First-principles data

NiAl (space group Pm-3m, no. 221), Ta on the Al site (TaAl) by r2SCAN (remark: not checked against measurements) → defect formation energy relative to the lowest-energy Ta site at the Ni-rich limit where a native defect becomes spontaneous 0.00 eV, defect formation energy relative to the lowest-energy Ta site at the Al-rich limit where a native defect becomes spontaneous 0.00 eV, formation energy relative to the most stable Ta site, at the midpoint of the chemical potential range 0.00 eV